DFT results

Within r2SCAN, Zr_Al near the a-ZrO2/a-Al2O3 interface (interface 1, depth 0.8 Å into a-Al2O3, 5 oxygen neighbors) (remark: one site in one model; the glass itself may hold the carrier; includes a wider rearrangement of the stack; not converged with the cell's size; the same calculation in HSE06 missed its lab check) is found to have a +1/0 CTL referenced to the VBM of amorphous ZrO2 of 3.52 eV and a 0/-1 CTL referenced to the VBM of amorphous ZrO2 of 3.58 eV.